{"compound": "Pb2ZrHfO6", "space_group": "Pmm2", "method": "r2SCAN meta-GGA", "longest distance from Zr to its first shell of neighbours [Å]": 2.248}
{"compound": "orthorhombic Ba3ZrTi2O9", "space_group": "Amm2", "system": "uniaxial [100] strain of -2%", "method": "DFT (PBE)", "longest distance from Zr to its first shell of neighbours [Å]": 2.267, "mean transverse strain [%]": 0.959}
{"compound": "monoclinic Hf5ZrN6", "space_group": "C2/m", "system": "-2% (001) biaxial strain", "method": "DFT (PBEsol)", "longest distance from Zr to its first shell of neighbours [Å]": 2.271, "strain normal to the (001) plane [%]": 1.784}
{"compound": "monoclinic Zr2TiNiSi4", "space_group": "Pm", "system": "uniaxial [010] strain of -3%", "method": "DFT (PBE)", "longest distance from Zr to its first shell of neighbours [Å]": 3.514, "mean transverse strain [%]": 1.072}
{"compound": "orthorhombic ZrWC2", "space_group": "Pmm2", "system": "uniaxial [001] strain of -1%", "method": "r2SCAN meta-GGA", "longest distance from Zr to its first shell of neighbours [Å]": 2.435, "mean transverse strain [%]": 0.219}
{"compound": "orthorhombic ordered Zr0.5Ti0.5H", "space_group": "Pmmm", "system": "uniaxial [010] strain of +1%", "method": "DFT (PBEsol)", "longest distance from Zr to its first shell of neighbours [Å]": 2.015, "mean transverse strain [%]": -0.284}
{"compound": "orthorhombic BaZrNi8Sn2", "space_group": "Cmmm", "method": "DFT (PBE)", "longest distance from Zr to its first shell of neighbours [Å]": 3.284}
{"compound": "orthorhombic ordered Hf0.25Zr0.75O2", "space_group": "C222", "method": "DFT-LDA", "longest distance from Zr to its first shell of neighbours [Å]": 2.136}